Crystal & Symmetry & System & Functional & Remark & Result & lab value \\
\hline
B2NP & Pmc21 & -2.4% biaxial strain in the (100) plane & DD-r2SCANH & - & calculated lowest direct bandgap 1.533 eV & - \\
Zn$_{5}$MgTe$_{6}$ & #156 & under biaxial strain of +1.6% in the (10$\bar{1}$0) plane & HSE06 hybrid DFT & - & calculated lowest direct bandgap 2.074 eV & - \\
hexagonal WSi$_{2}$ & - & under uniaxial strain of -1% in the [1$\bar{1}$00] direction & sX-LDA & - & calculated lowest direct bandgap 0.931 eV & - \\
ZnCdMg$_{2}$O$_{4}$ & #99 & under biaxial strain of -3% in the (001) plane & r2SCAN meta-GGA & - & calculated lowest direct bandgap 2.046 eV & - \\
Sn$_{3}$TiS$_{6}$Se$_{2}$ & #12 & - & GW (G0W0@r2SCAN) & - & calculated lowest direct bandgap 1.131 eV & - \\
Mg2Cd3S4Se & Imm2 & -0.75% biaxial strain in the (001) plane & HSE06 hybrid DFT & - & calculated lowest direct bandgap 2.641 eV & - \\
NaBa4CuC2O10 & I-42m & at 12 GPa & HSE06 hybrid DFT & - & calculated lowest direct bandgap 3.861 eV & - \\
Mo$_{3}$WSe$_{4}$Te$_{4}$ & #156 & strained +1.12% in shear between [1$\bar{1}$00] and [11$\bar{2}$0] & revPBE0+SOC & - & calculated lowest direct bandgap 1.143 eV & - \\
ordered CdS0.25Se0.25Te0.5 & P-42m, tetragonal & - & HLE17 & - & calculated lowest direct bandgap 1.300 eV & - \\
ZnCu$_{2}$SiS$_{2}$Se$_{2}$ & #42 & under biaxial strain of -1% in the (001) plane & HSE06 hybrid DFT & - & calculated lowest direct bandgap 2.034 eV; energy relative to the unstrained structure 1.192 meV per atom; mean biaxial stress (tension positive) -0.985 GPa & - \\
ScTlGeBr6 & P312 & on the lattice of ScTlGeCl6 & HSE06 hybrid DFT & - & calculated lowest direct bandgap 3.320 eV & - \\
CsRb2BiF6 & R3 & +1% biaxial strain in the (0001) plane & HSEsol & - & calculated lowest direct bandgap 6.201 eV; energy relative to the unstrained structure 0.682 meV per atom; mean biaxial stress (tension positive) 0.475 GPa & - \\
Mn$_{2}$Sr$_{2}$OTe$_{2}$F$_{2}$ & #139 & under uniaxial strain of -1% in the [110] direction & sX-LDA & - & calculated lowest direct bandgap 2.744 eV; highest spin moment of any atom 4.661 Bohr magnetons & - \\
Al$_{3}$GaN$_{2}$P$_{2}$ & #6 & +4.5% uniaxial deformation along [001], cell otherwise fixed & revM06 & - & calculated lowest direct bandgap 2.909 eV & - \\
GaZnPS & #160 & - & HSE06 hybrid DFT & - & calculated lowest direct bandgap 2.855 eV & - \\
VF$_{5}$ & #85 & 1.5 GPa & GW (G0W0@PBEsol) & - & calculated lowest direct bandgap 7.411 eV & - \\
SnSi$_{7}$ & #25 & 1.5 GPa & TASK & - & calculated lowest direct bandgap 0.819 eV & - \\
RbO2Cl & Cmcm & -1% biaxial strain in the (001) plane & DFT (PBEsol) & - & calculated lowest direct bandgap 2.867 eV & - \\
chalcopyrite SnCdAs$_{2}$ & - & - & HSEsol & - & calculated lowest direct bandgap 0.180 eV & band gap = 0.26 eV (chalcopyrite) \\
SnZrS$_{3}$Se & #156 & - & HSE06 hybrid DFT & - & calculated lowest direct bandgap 1.944 eV & - \\
Rb4NaH5 & R-3m & - & evGW@r2SCAN & - & calculated lowest direct bandgap 6.303 eV & - \\
wurtzite GaAs & #186 & under biaxial strain of +1.5% in the (11$\bar{2}$0) plane & DFT (PBEsol) & doubtful: the gap is so narrow that the bands may be crossed or inverted & calculated lowest direct bandgap 0.106 eV & unstrained GaAs (cubic, F-43m): band gap = 1.42 eV (direct) \\
Li$_{6}$As$_{2}$O$_{6}$SeS & #146 & - & HSE06 hybrid DFT & - & calculated lowest direct bandgap 3.384 eV; directionally averaged hole effective mass (harmonic mean) 1.812 m_0 & - \\
Ag$_{2}$SrSe$_{2}$ & #164 & constrained to the SrAg$_{2}$S$_{2}$ lattice & DFT-LDA & - & calculated lowest direct bandgap 0.428 eV & - \\